## Ca2MgF6 (P-3m1)
PET-MAD-S 1.6 (machine-learned potential) results
shear modulus (Hill average): 35.64 GPa
Young's modulus (Hill average): 94.64 GPa
elastic constant C11: 127.0 GPa
elastic constant C12: 74.20 GPa
elastic constant C13: 70.35 GPa
elastic constant C33: 140.5 GPa

## Ca3SSe2 (P-6m2)
PBE+D3 results
shear modulus (Hill average): 31.89 GPa
Young's modulus (Hill average): 79.56 GPa
elastic constant C11: 90.95 GPa
elastic constant C12: 33.03 GPa
elastic constant C13: 27.38 GPa

## ordered CdSe0.8Te0.2 (#44)
optB88-vdW results
shear modulus (Hill average): 12.84 GPa
Young's modulus (Hill average): 35.04 GPa
Poisson's ratio (Hill average): 0.364
longitudinal speed of sound in a polycrystal: 3.362 km/s
transverse speed of sound in a polycrystal: 1.552 km/s

## Ti3SrBa2O9 (#65)
rigid-ion Morse (force field) results
shear modulus (Hill average): 89.33 GPa
Young's modulus (Hill average): 226.9 GPa

## LaFe5 (P6/mmm)
PET-OMat-S (machine-learned potential) results
shear modulus (Hill average): 43.95 GPa
Young's modulus (Hill average): 113.6 GPa
elastic constant C11: 133.8 GPa
elastic constant C12: 56.82 GPa
elastic constant C13: 69.71 GPa
elastic constant C33: 167.4 GPa

## GeSnO2 (P4mm)
PET-OMat-S (machine-learned potential) results
shear modulus (Hill average): 32.06 GPa
Young's modulus (Hill average): 74.10 GPa
elastic constant C11: 95.82 GPa
elastic constant C12: 79.23 GPa
elastic constant C13: -1.13 GPa
elastic constant C33: 43.46 GPa

## rock-salt GaAs
CHGNet 0.3.0 (machine-learned potential) results
shear modulus (Hill average): 9.27 GPa
Young's modulus (Hill average): 26.00 GPa
energy relative to the zinc blende structure: 182.7 meV/atom
Poisson's ratio (Hill average): 0.402
longitudinal speed of sound in a polycrystal: 3.075 km/s
transverse speed of sound in a polycrystal: 1.245 km/s
experiment: GaAs (F-43m): Young's modulus 119 GPa (single crystal), Poisson's ratio 0.24, longitudinal speed of sound 5.24 km/s, transverse speed of sound 3.35 km/s (300 K); GaAs (phase not stated): shear modulus 46.6 GPa (isotropic average)

## NiPtFeMn (#47)
MACE-MPA-0 (machine-learned potential) results
shear modulus (Hill average): 89.67 GPa
Young's modulus (Hill average): 231.2 GPa
Poisson's ratio (Hill average): 0.289
longitudinal speed of sound in a polycrystal: 5.119 km/s
transverse speed of sound in a polycrystal: 2.787 km/s
elastic Debye temperature: 392.6 K

## HfPdO3 (#148), in the unit cell of NiHfO3
PET-OMat-S (machine-learned potential) results
shear modulus (Hill average): 43.18 GPa
Young's modulus (Hill average): 122.0 GPa
elastic constant C11: 336.3 GPa
elastic constant C12: 263.6 GPa
elastic constant C13: 195.0 GPa
elastic constant C33: 232.5 GPa

## Ba2FeMoSe6 (I4/m)
PET-OMat-S (machine-learned potential) results
shear modulus (Hill average): 15.85 GPa
Young's modulus (Hill average): 42.08 GPa
elastic constant C11: 107.6 GPa
elastic constant C12: 17.63 GPa
elastic constant C13: 32.29 GPa
elastic constant C33: 35.44 GPa

## Hg6SSe2Te3 (#156)
Stillinger-Weber (force field) results
shear modulus (Hill average): 16.25 GPa
Young's modulus (Hill average): 43.81 GPa
elastic constant C11: 70.95 GPa
elastic constant C12: 37.40 GPa
elastic constant C13: 34.97 GPa
elastic constant C33: 75.77 GPa

## TiZrGeSi3 (#5)
PET-OMat-S (machine-learned potential) results
shear modulus (Hill average): 87.19 GPa
Young's modulus (Hill average): 210.8 GPa

## Mn2FeAuO6 (#146)
SevenNet-l3i5 (machine-learned potential) results
shear modulus (Hill average): 31.60 GPa
Young's modulus (Hill average): 88.59 GPa
elastic constant C11: 204.7 GPa
elastic constant C12: 131.5 GPa
elastic constant C13: 116.0 GPa
elastic constant C33: 217.9 GPa

## TiSiO4 (#216)
rigid-ion Morse (force field) results
shear modulus (Hill average): 34.41 GPa
Young's modulus (Hill average): 93.36 GPa
highest zone-centre vibration of the computed cell: 1057 cm⁻¹

## MoTiC (#156)
SevenNet-l3i5 (machine-learned potential) results
shear modulus (Hill average): 82.67 GPa
Young's modulus (Hill average): 218.5 GPa
elastic constant C11: 310.3 GPa
elastic constant C12: 108.4 GPa
elastic constant C13: 167.9 GPa
elastic constant C33: 352.3 GPa

## LaMg4NaAs4 (#10)
PET-OMat-S+D3(BJ) (machine-learned potential) results
shear modulus (Hill average): 34.17 GPa
Young's modulus (Hill average): 84.19 GPa